Formula	Space group	Case	Method	Result
Pd3Al	I4/mcm	Ge substituting for Al, 1 in 8	r2SCAN	lattice parameter a 5.377 Å; lattice parameter c 8.075 Å; average distance from the dopant site to its 8 nearest neighbors 2.592 Å; change in cell volume per atom 0.228 %
La3Ag3Zn8	C2/m	Hf substituting for La (site 1 of 2), 1 in 6	PBEsol	lattice parameter a 9.969 Å; unit cell dimension b 13.23 Å; lattice parameter c 4.458 Å; average distance from the dopant site to its 16 nearest neighbors 3.252 Å; change in cell volume per atom -2.334 %
monoclinic ordered In0.5Ga0.5Se0.25Te0.75	Cm	-	PBEsol	lattice parameter a 7.211 Å; unit cell dimension b 4.191 Å; lattice parameter c 13.76 Å; density 6.743 g/cm^3; mean distance to the closest neighbouring atom 2.901 Å; mean interatomic distance between selenium and its 6 nearest neighbouring atoms 2.852 Å
KNbO3	Amm2	Ba substituting for K, 1 in 6	r2SCAN	lattice parameter a 4.014 Å; unit cell dimension b 5.675 Å; lattice parameter c 5.681 Å; average distance from the dopant site to its 12 nearest neighbors 2.820 Å; change in cell volume per atom -0.572 %
monoclinic TaMo2RuGe8	Pm	-	r2SCAN	lattice parameter a 6.331 Å; unit cell dimension b 3.512 Å; lattice parameter c 8.545 Å
monoclinic Mg3Ag2Ga9	C2/m	-	r2SCAN	lattice parameter a 12.82 Å; unit cell dimension b 9.667 Å; lattice parameter c 4.317 Å; density 6.025 g/cm^3; mean distance to the closest neighbouring atom 2.680 Å; β angle of the conventional unit cell 109.3 deg
tetragonal ordered RuGe0.25Si0.75	P4/mmm	As_Ge, 1/4 substitution	r2SCAN	lattice parameter a 2.930 Å; lattice parameter c 11.85 Å; average distance from the dopant site to its 8 nearest neighbors 2.615 Å; change in cell volume per atom 0.340 %
LaYPt2	Amm2	-	r2SCAN	lattice parameter a 4.524 Å; unit cell dimension b 3.877 Å; lattice parameter c 10.80 Å; density 10.83 g/cm^3; mean distance to the closest neighbouring atom 2.957 Å; minimum interatomic distance 2.933 Å
CuCNS	P63mc	Ni substituting for Cu, 1 in 8	r2SCAN	lattice parameter a 3.762 Å; lattice parameter c 10.92 Å; d_avg (doped site to nearest atom) 1.855 Å; change in cell volume per atom -1.345 %
Ti5C4N	R-3m	Cl substituting for C (site 2 of 2), 1 in 16	r2SCAN	lattice parameter a 3.069 Å; lattice parameter c 37.66 Å; average distance from the dopant site to its 6 nearest neighbors 2.350 Å; change in cell volume per atom 2.392 %
rock-salt indium(II) selenide	Fm-3m	Li_In, 1/16 substitution	r2SCAN	lattice parameter a 5.825 Å; average distance from the dopant site to its 6 nearest neighbors 2.854 Å; change in cell volume per atom -2.017 %
orthorhombic NbMo3S4Se4	Pmm2	Cl_S (next to 3 Mo), 1/16 substitution	r2SCAN+D3(BJ)	lattice parameter a 3.278 Å; unit cell dimension b 12.52 Å; lattice parameter c 5.673 Å; average distance from the dopant site to its 3 nearest neighbors 2.487 Å; change in cell volume per atom -0.376 %
tetragonal Ba2PdCuN	P4/mmm	As_N, 1/6 substitution	r2SCAN	lattice parameter a 5.761 Å; lattice parameter c 3.785 Å; average distance from the dopant site to its 2 nearest neighbors 2.229 Å; change in cell volume per atom 6.674 %
triclinic ordered In0.6Ga0.4As0.2Sb0.8	P1	Si_In (next to 1 As and 3 Sb), 1/9 substitution	r2SCAN	lattice parameter a 4.408 Å; unit cell dimension b 6.286 Å; lattice parameter c 11.78 Å; average distance from the dopant site to its 4 nearest neighbors 2.595 Å; change in cell volume per atom -0.745 %
orthorhombic AgSbS	Pnma	-	r2SCAN	lattice parameter a 12.45 Å; unit cell dimension b 4.237 Å; lattice parameter c 6.178 Å
Au10Zn2Bi	P-1	Al substituting for Zn (site 1 of 2), 1 in 4	PBEsol	lattice parameter a 5.468 Å; unit cell dimension b 6.964 Å; lattice parameter c 7.200 Å; average distance from the dopant site to its 10 nearest neighbors 2.693 Å; change in cell volume per atom 0.181 %
hexagonal Ca5Bi3	P6_3/mcm	Cd_Bi, 1/12 substitution	r2SCAN	lattice parameter a 9.228 Å; lattice parameter c 7.055 Å; average distance from the dopant site to its 11 nearest neighbors 3.497 Å; change in cell volume per atom 0.105 %
tetragonal Ba3Ti2O7	I4/mmm	-	HSE06	lattice parameter a 3.990 Å; lattice parameter c 21.29 Å; density 6.071 g/cm^3; mean distance to the closest neighbouring atom 2.168 Å; mean interatomic distance between barium and its 9 nearest neighbouring atoms 2.800 Å
tetragonal ordered Rb1.5K0.5S	P-4m2	P_S, 1/8 substitution	r2SCAN	lattice parameter a 5.457 Å; lattice parameter c 7.743 Å; average distance from the dopant site to its 8 nearest neighbors 3.413 Å; change in cell volume per atom 1.565 %
Y2Co2Zn	Immm	-	r2SCAN	lattice parameter a 4.096 Å; unit cell dimension b 5.406 Å; lattice parameter c 8.155 Å; density 6.639 g/cm^3; mean distance to the closest neighbouring atom 2.548 Å; minimum interatomic distance 2.226 Å
triclinic HfSnS3Se	P-1	As_S (site 1 of 3), 1/12 substitution	r2SCAN+D3(BJ)	lattice parameter a 3.677 Å; unit cell dimension b 6.373 Å; lattice parameter c 12.60 Å; average distance from the dopant site to its 3 nearest neighbors 2.706 Å; change in cell volume per atom 0.480 %
tetragonal YHfGe	P4/nmm	-	r2SCAN	lattice parameter a 4.174 Å; lattice parameter c 7.859 Å
hexagonal Cu5In	P-62m	Sn_In, 1/6 substitution	r2SCAN	lattice parameter a 4.607 Å; lattice parameter c 4.256 Å; average distance from the dopant site to its 12 nearest neighbors 2.682 Å; change in cell volume per atom 0.173 %
triclinic ordered HfSSe0.5Te0.5	P1	P_S (site 2 of 4), 1/8 substitution	r2SCAN+D3(BJ)	lattice parameter a 3.707 Å; unit cell dimension b 6.474 Å; lattice parameter c 12.91 Å; average distance from the dopant site to its 3 nearest neighbors 2.548 Å; change in cell volume per atom -2.339 %
orthorhombic BiAsSe	Pnma	Sn_As, 1/8 substitution	r2SCAN	lattice parameter a 8.168 Å; unit cell dimension b 3.919 Å; lattice parameter c 10.37 Å; average distance from the dopant site to its 3 nearest neighbors 2.822 Å; change in cell volume per atom 0.535 %
trigonal Cd3Zn3SSe5	P3m1	In_Cd (site 3 of 3), 1/9 substitution	r2SCAN	lattice parameter a 4.130 Å; lattice parameter c 20.64 Å; average distance from the dopant site to its 4 nearest neighbors 2.647 Å; change in cell volume per atom 0.920 %
cubic Fe14CoPt	Pm-3m	-	r2SCAN	lattice parameter a 5.764 Å
rhombohedral InGaZnO4 (indium gallium zinc oxide)	R3m	B_Ga, 1/4 substitution	r2SCAN	lattice parameter a 3.238 Å; lattice parameter c 26.13 Å; average distance from the dopant site to its 5 nearest neighbors 1.766 Å; change in cell volume per atom -2.980 %
CsCaSbCl6	P312	Pb substituting for Sb, 16.7% Pb	r2SCAN	lattice parameter a 7.095 Å; lattice parameter c 7.643 Å; average distance from the dopant site to its 6 nearest neighbors 2.902 Å; change in cell volume per atom 0.244 %
rock-salt PbTe	Fm-3m	Re substituting for Pb, 3.7% Re	r2SCAN	lattice parameter a 6.500 Å; average distance from the dopant site to its 6 nearest neighbors 2.787 Å; change in cell volume per atom -1.585 %
tetragonal PtAgCu2	I4/mmm	Ni_Cu, 1/16 substitution	r2SCAN	lattice parameter a 4.055 Å; lattice parameter c 6.707 Å; average distance from the dopant site to its 12 nearest neighbors 2.701 Å; change in cell volume per atom -0.285 %
Al6C3N2	R-3m	In substituting for Al (next to 1 C and 3 N), 1 in 18	r2SCAN	lattice parameter a 3.277 Å; lattice parameter c 40.65 Å; average distance from the dopant site to its 4 nearest neighbors 2.202 Å; change in cell volume per atom 2.262 %